Simulation summary

compound & symmetry & method & remark & result \\
\hline
rhombohedral KNdS$_2$ & R-3m, No. 166 & HSEsol & 4f levels left out & computed E$_g$ 3.02 eV \\
BaSrH2Cl2 & P4/nmm & hybrid DFT (HSE06) & - & mean atomic volume 21.6 Å3/atom \\
tetragonal Pt$_2$CuZn & P4/mmm, No. 123 & DFT (r2SCAN) & - & density 15.74 g/cm³; decomposition energy (negative if stable) 7 meV/atom; E$_{coh}$ per atom 4.60 eV/atom; electronic DOS g(E$_F$) 0.16 per eV per atom \\
Tl2CdF4 & I4/mmm & an optimally tuned hybrid with spin-orbit coupling & - & computed E$_g$ 6.80 eV \\
monoclinic CaBiF$_7$ & P2$_1$/m, No. 11 & DFT (r2SCAN) & - & computed E$_g$ 2.96 eV \\
monoclinic LiCuSc$_2$Se$_4$ & C2/m, No. 12 & r2SCAN+rVV10 & - & density 5.07 g/cm³; decomposition energy (negative if stable) 42 meV/atom; E$_{coh}$ per atom 4.65 eV/atom \\
orthorhombic GdNiAu & Imm2, No. 44 & DFT-PBE & - & largest site-resolved magnetic moment 6.96 Bohr magnetons; saturation magnetization 0.00 T; absolute DOS spin polarization at E$_F$ 0.0 %; energy change from FM to the most stable non-FM ordering -3 meV per magnetic atom \\
orthorhombic PtAu$_7$In$_2$ & Amm2, No. 38 & DFT (r2SCAN) & - & computed E$_g$ 0.00 eV \\
trigonal CsBaNb$_2$S$_6$ & P-3m1, No. 164 & hybrid DFT (HSE06) & - & computed min. direct gap 0.89 eV \\
hexagonal SrInSi & P6$_3$/mmc, No. 194 & DFT (r2SCAN) & - & density 4.63 g/cm³; decomposition energy (negative if stable) 76 meV/atom; E$_{coh}$ per atom 3.40 eV/atom; electronic DOS g(E$_F$) 0.31 per eV per atom \\
orthorhombic LiMgInO$_3$ & Imm2, No. 44 & hybrid DFT (HSE06) & - & ΔH$_f$ -2.10 eV/atom \\
monoclinic AuIrF$_7$ & C2/c, No. 15 & DFT-PBE & - & magnetic moment 0.00 μB/atom \\
Ca2CoO4 & P21/c & r2SCAN+U & - & density 3.69 g/cm³; decomposition energy (negative if stable) 69 meV/atom \\
tetragonal InBi & P4/nmm, No. 129 & DFT (r2SCAN) & - & magnetic moment 0.00 μB/atom \\
trigonal NaLaMgH$_6$ & P3, No. 143 & DFT (r2SCAN) & - & computed E$_g$ 3.42 eV \\
Ruddlesden–Popper Ba$_3$Zr$_2$O$_7$ & - & DFT (r2SCAN) & - & mean atomic volume 16.1 Å3/atom \\